When I2 adsorbed on α-cristobalite SiO2(101) with 4.9 single silanols per nm² (coverage 0.61 per nm², intact) is calculated with r²SCAN+rVV10, the minimum I-O distance between adsorbate I and surface O is 2.74 Å, the d_min(H···I) for O-H···I hydrogen bonds donated by the surface is 2.71 Å and the largest change in I–I bond distance upon adsorption is 0.031 Å.
We ran r²SCAN+rVV10 on atomic I adsorbed on hydroxylated α-Al2O3(0001), with 15.3 bridging OH per nm² (adsorbate surface density 0.73 × 10¹⁸ m⁻²) and found that its minimum I-O distance between adsorbate I and surface O is 2.63 Å and its d_min(H···I) for O-H···I hydrogen bonds donated by the surface is 2.83 Å.